First-principles data

formula; space group; case; theory; remark; result
2H-tungsten(IV) sulfide; -; Cl(S); r²SCAN+rVV10 with HSE06 band edges; this method missed its lab check on levels; "ZPL position for hole capture by a center of charge 0 1.14 eV; lattice relaxation energy for hole capture by the 0 charge state 0.33 eV; average phonon energy ⟨ħω⟩ for hole trapping at a defect of charge 0 24 meV; lower bound on the Huang–Rhys factor S for hole capture in charge state 0 13.7; classical hole capture barrier (q = 0) 0.50 eV; luminescence band width at room temperature for capture of a hole by the defect with charge 0 0.32 eV"
2H-tungsten(IV) selenide; -; K(W); HSE06; -; "ZPL position for hole capture by a center of charge -2 0.87 eV; lattice relaxation energy for hole capture by the -2 charge state 0.07 eV; PL peak position for radiative hole capture by the -2 charge state 0.80 eV; luminescence band width at room temperature for capture of a hole by the defect with charge -2 0.14 eV"
sinoite (disilicon dinitride oxide); -; Ca(Si); r²SCAN with HSE06 band edges + a polaron self-interaction correction; -; "zero-phonon line (ZPL) for electron capture at q = -1 3.71 eV; dFC (electron capture, initial charge state -1) 1.18 eV; mean energy of the phonons coupled to electron capture by a center of charge -1 85 meV; classical CC-diagram barrier to nonradiative electron trapping by a defect of charge -1 1.35 eV; spectral width of the emission at room temperature (e⁻ capture, initial q = -1) 0.78 eV"
1T-hafnium(IV) sulfide; P-3m1, No. 164; Ru(Hf); DD-RSH-CAM; -; "zero-phonon line (ZPL) for electron capture at q = 0 1.30 eV; dFC (electron capture, initial charge state 0) 0.33 eV; mean energy of the phonons coupled to electron capture by a center of charge 0 33 meV; lower-bound estimate of the Huang–Rhys parameter S for electron trapping in charge state 0 10.1; classical CC-diagram barrier to nonradiative electron trapping by a defect of charge 0 0.71 eV; vertical emission energy for radiative electron capture by the 0 state 0.97 eV"
4H-SiC; P63mc; Ag on Si's site, on the 2b site with 4 C neighbours at a mean 1.89 Å; HSE06; -; "zero-phonon line (ZPL) for electron capture at q = 0 1.68 eV; dFC (electron capture, initial charge state 0) 0.23 eV; mean energy of the phonons coupled to electron capture by a center of charge 0 84 meV; lower-bound estimate of the Huang–Rhys parameter S for electron trapping in charge state 0 2.8; classical CC-diagram barrier to nonradiative electron trapping by a defect of charge 0 2.22 eV; vertical emission energy for radiative electron capture by the 0 state 1.44 eV"
zircon (ZrSiO4); -; W(i); HSE06; "a lower state may be missing; this method missed its lab check on levels"; "zero-phonon line (ZPL) for electron capture at q = +3 3.30 eV; dFC (electron capture, initial charge state +3) 0.88 eV; mean energy of the phonons coupled to electron capture by a center of charge +3 79 meV; lower-bound estimate of the Huang–Rhys parameter S for electron trapping in charge state +3 11.1; classical CC-diagram barrier to nonradiative electron trapping by a defect of charge +3 1.67 eV; vertical emission energy for radiative electron capture by the +3 state 2.42 eV"
diamond (carbon); -; Sc(C); r²SCAN with HSE06 band edges; this method missed its lab check on levels; "zero-phonon line (ZPL) for electron capture at q = 0 3.12 eV; dFC (electron capture, initial charge state 0) 0.30 eV; mean energy of the phonons coupled to electron capture by a center of charge 0 83 meV; classical CC-diagram barrier to nonradiative electron trapping by a defect of charge 0 6.73 eV; spectral width of the emission at room temperature (e⁻ capture, initial q = 0) 0.38 eV"
2H-molybdenum(IV) sulfide; P63/mmc, No. 194; Co(i); r²SCAN+rVV10 with HSE06 band edges; a lower state may be missing; "ZPL position for hole capture by a center of charge -1 0.87 eV; lattice relaxation energy for hole capture by the -1 charge state 0.09 eV; average phonon energy ⟨ħω⟩ for hole trapping at a defect of charge -1 39 meV; lower bound on the Huang–Rhys factor S for hole capture in charge state -1 2.3; classical hole capture barrier (q = -1) 1.73 eV; luminescence band width at room temperature for capture of a hole by the defect with charge -1 0.17 eV"
aluminium nitride; -; Ta(i); r²SCAN with HSE06 band edges; "a lower state may be missing; an unsure finite-size correction"; "ZPL position for hole capture by a center of charge +2 3.03 eV; lattice relaxation energy for hole capture by the +2 charge state 0.65 eV; average phonon energy ⟨ħω⟩ for hole trapping at a defect of charge +2 82 meV; lower bound on the Huang–Rhys factor S for hole capture in charge state +2 8.0; classical hole capture barrier (q = +2) 2.17 eV; luminescence band width at room temperature for capture of a hole by the defect with charge +2 0.57 eV"
Al7BN8; Cm, No. 8; W(Al), ordered alloy, Wyckoff position 4b, coordinated by 4 N at an average distance of 1.90 Å; r²SCAN with HSE06 band edges; -; "ZPL position for hole capture by a center of charge +1 2.70 eV; lattice relaxation energy for hole capture by the +1 charge state 1.07 eV; average phonon energy ⟨ħω⟩ for hole trapping at a defect of charge +1 77 meV; lower bound on the Huang–Rhys factor S for hole capture in charge state +1 13.8; classical hole capture barrier (q = +1) 0.63 eV; luminescence band width at room temperature for capture of a hole by the defect with charge +1 0.71 eV"
Al7InN8; Cm, No. 8; Si(i), ordered phase of the alloy; r²SCAN with HSE06 band edges; "a lower state may be missing; not converged with the cell's size"; "ZPL position for hole capture by a center of charge -1 3.54 eV; lattice relaxation energy for hole capture by the -1 charge state 0.33 eV; average phonon energy ⟨ħω⟩ for hole trapping at a defect of charge -1 143 meV; classical hole capture barrier (q = -1) 7.79 eV; luminescence band width at room temperature for capture of a hole by the defect with charge -1 0.51 eV"
magnesium monoxide; -; N(i); DD-RSH-CAM; "a lower state may be missing; this method missed its lab check on levels"; "zero-phonon line (ZPL) for electron capture at q = +1 4.73 eV; dFC (electron capture, initial charge state +1) 1.62 eV; mean energy of the phonons coupled to electron capture by a center of charge +1 144 meV; lower-bound estimate of the Huang–Rhys parameter S for electron trapping in charge state +1 11.2; classical CC-diagram barrier to nonradiative electron trapping by a defect of charge +1 1.50 eV; vertical emission energy for radiative electron capture by the +1 state 3.12 eV"
GeSi3; P-4m2; Pt on Si's site, an ordered alloy, on the 1c site with 4 Si neighbours at a mean 2.36 Å; DD-RSH-CAM; this method missed its lab check on levels; zero-phonon line (ZPL) for electron capture at q = +1 0.68 eV
B-tantalum(V) oxide; -; Mo(Ta); r²SCAN with HSE06 band edges; -; "ZPL position for hole capture by a center of charge 0 3.04 eV; lattice relaxation energy for hole capture by the 0 charge state 0.92 eV; average phonon energy ⟨ħω⟩ for hole trapping at a defect of charge 0 83 meV; lower bound on the Huang–Rhys factor S for hole capture in charge state 0 11.0; classical hole capture barrier (q = 0) 1.23 eV; luminescence band width at room temperature for capture of a hole by the defect with charge 0 0.68 eV"
gallium mononitride; -; Bi(Ga); HSE06; -; "zero-phonon line (ZPL) for electron capture at q = +2 1.83 eV; dFC (electron capture, initial charge state +2) 0.65 eV; mean energy of the phonons coupled to electron capture by a center of charge +2 79 meV; lower-bound estimate of the Huang–Rhys parameter S for electron trapping in charge state +2 8.2; classical CC-diagram barrier to nonradiative electron trapping by a defect of charge +2 0.54 eV; vertical emission energy for radiative electron capture by the +2 state 1.18 eV"
Ge4SSe3; P-1, No. 2; B(i), ordered phase of the alloy; r²SCAN+rVV10 with HSE06 band edges; "a lower state may be missing; a charge may not be stable"; "ZPL position for hole capture by a center of charge -2 0.86 eV; lattice relaxation energy for hole capture by the -2 charge state 0.22 eV; average phonon energy ⟨ħω⟩ for hole trapping at a defect of charge -2 28 meV; lower bound on the Huang–Rhys factor S for hole capture in charge state -2 7.9; classical hole capture barrier (q = -2) 0.46 eV; luminescence band width at room temperature for capture of a hole by the defect with charge -2 0.26 eV"
dysprosium(III) oxide; Ia-3, No. 206; F(O); DD-RSH-CAM; "a lower state may be missing; this method missed its lab check on levels"; "ZPL position for hole capture by a center of charge 0 5.95 eV; lattice relaxation energy for hole capture by the 0 charge state 1.27 eV; average phonon energy ⟨ħω⟩ for hole trapping at a defect of charge 0 48 meV; lower bound on the Huang–Rhys factor S for hole capture in charge state 0 26.3; classical hole capture barrier (q = 0) 4.31 eV; PL peak position for radiative hole capture by the 0 charge state 4.68 eV"
cubic yttrium(III) oxide; -; Mg(Y), Wyckoff 24d, CN = 6 (O), d_avg = 2.28 Å; DD-RSH-CAM; "a charge may not be stable; this method missed its lab check on levels"; "zero-phonon line (ZPL) for electron capture at q = 0 4.79 eV; dFC (electron capture, initial charge state 0) 1.48 eV; mean energy of the phonons coupled to electron capture by a center of charge 0 49 meV; lower-bound estimate of the Huang–Rhys parameter S for electron trapping in charge state 0 30.4; classical CC-diagram barrier to nonradiative electron trapping by a defect of charge 0 1.85 eV; vertical emission energy for radiative electron capture by the 0 state 3.31 eV"
hexagonal molybdenum(IV) telluride; -; Ti(Mo); DD-RSH-CAM; this method missed its lab check on levels; "ZPL position for hole capture by a center of charge -2 0.69 eV; lattice relaxation energy for hole capture by the -2 charge state 0.07 eV; PL peak position for radiative hole capture by the -2 charge state 0.62 eV; luminescence band width at room temperature for capture of a hole by the defect with charge -2 0.14 eV"
ZnInGaO4; R3m; Ag on In's site; DD-RSH-CAM; -; "ZPL position for hole capture by a center of charge -1 2.63 eV; lattice relaxation energy for hole capture by the -1 charge state 0.91 eV; average phonon energy ⟨ħω⟩ for hole trapping at a defect of charge -1 43 meV; lower bound on the Huang–Rhys factor S for hole capture in charge state -1 21.1; classical hole capture barrier (q = -1) 0.81 eV; PL peak position for radiative hole capture by the -1 charge state 1.72 eV"
wurtzite ZnO; P63mc; interstitial Pd; HSE06; "a lower state may be missing; this method missed its lab check on levels"; "zero-phonon line (ZPL) for electron capture at q = +2 1.66 eV; dFC (electron capture, initial charge state +2) 1.48 eV; mean energy of the phonons coupled to electron capture by a center of charge +2 44 meV; classical CC-diagram barrier to nonradiative electron trapping by a defect of charge +2 0.01 eV"
α-MoO3; Pnma; interstitial K; HSE06; "a lower state may be missing; this method missed its lab check on levels"; "ZPL position for hole capture by a center of charge 0 3.21 eV; lattice relaxation energy for hole capture by the 0 charge state 0.84 eV; average phonon energy ⟨ħω⟩ for hole trapping at a defect of charge 0 76 meV; classical hole capture barrier (q = 0) 1.66 eV; PL peak position for radiative hole capture by the 0 charge state 2.37 eV; luminescence band width at room temperature for capture of a hole by the defect with charge 0 0.63 eV"
ferroelectric orthorhombic zirconium oxide; -; Ta(Zr); r²SCAN with HSE06 band edges; this method missed its lab check on levels; "ZPL position for hole capture by a center of charge 0 4.64 eV; lattice relaxation energy for hole capture by the 0 charge state 0.75 eV; average phonon energy ⟨ħω⟩ for hole trapping at a defect of charge 0 77 meV; lower bound on the Huang–Rhys factor S for hole capture in charge state 0 9.8; classical hole capture barrier (q = 0) 5.01 eV; luminescence band width at room temperature for capture of a hole by the defect with charge 0 0.60 eV"
cubic boron monoarsenide; -; F(As); DD-RSH-CAM; -; "zero-phonon line (ZPL) for electron capture at q = +1 1.25 eV; dFC (electron capture, initial charge state +1) 0.14 eV; mean energy of the phonons coupled to electron capture by a center of charge +1 73 meV; lower-bound estimate of the Huang–Rhys parameter S for electron trapping in charge state +1 1.9; classical CC-diagram barrier to nonradiative electron trapping by a defect of charge +1 2.25 eV; vertical emission energy for radiative electron capture by the +1 state 1.11 eV"